HSE predicts that trigonal Pt2AgS3 in P-3m1 has a ΔE_f of -0.5 eV atom⁻¹. SOGGA predicts that trigonal AlSiS3 in P-31m has a calculated VBM–CBM gap of 2.2 eV. HSE predicts that Pb4CdS3Se2 in R3m (remark: without LO-TO splitting) has an ω_max(Γ) of 238 cm-1. HSEsol predicts that tetragonal Rh2NiAl3 in P4/mmm has an electronic density of states near the Fermi level (within about 0.4 eV) of 0.252 states/eV per atom.